With PBEsol, we obtain for Mn2IrSn (F-43m) (remark: not the ground state; without LO-TO splitting) a highest zone-center phonon of 229 cm⁻¹. Calculations on BaMg2AsBi (P3m1) with PET-MAD-S 1.6 (machine-learned potential) (remark: without LO-TO splitting) yield a highest zone-center phonon of 258 cm⁻¹. Calculations on In2ZrF6 (P-3m1) with vdW-DF3-opt2 (remark: without LO-TO splitting) yield a highest zone-center phonon of 552 cm⁻¹. With HSE06, we obtain for SrMgAgSn2 (I-4m2) (-3% uniaxial deformation along [001]) (remark: without LO-TO splitting) a highest zone-center phonon of 240 cm⁻¹. Calculations on ordered InP0.8As0.2 (R3m) with r2SCAN (remark: without LO-TO splitting) yield a highest zone-center phonon of 333 cm⁻¹. Calculations on Co5Pd (P-3m1) (pressure: 5 GPa) with r2SCAN (remark: without LO-TO splitting) yield a highest zone-center phonon of 291 cm⁻¹. With PET-OMat-S (machine-learned potential), we obtain for CdHg2Zn2Se5 (I-4m2) ((001) biaxial strain, ε = -2%) (remark: without LO-TO splitting) a highest zone-center phonon of 208 cm⁻¹. With EAM (force field), we obtain for ZrTiTa4Mo6 (C2/m) (pressure: 7.5 GPa) (remark: without LO-TO splitting) a highest zone-center phonon of 291 cm⁻¹. With BEEF-vdW, we obtain for aluminium niobate (F-43m) (remark: without LO-TO splitting) a highest zone-center phonon of 1011 cm⁻¹. Calculations on Al2PSb (R3m) (at 1 GPa) with PBEsol (remark: without LO-TO splitting) yield a highest zone-center phonon of 434 cm⁻¹. Calculations on Ti3MoN4 (P-6m2) with PET-OMAD-S (machine-learned potential) (remark: without LO-TO splitting) yield a highest zone-center phonon of 613 cm⁻¹. Calculations on AgAuO2 (Pmmm) with PET-OMAD-S (machine-learned potential) (remark: without LO-TO splitting) yield a highest zone-center phonon of 550 cm⁻¹.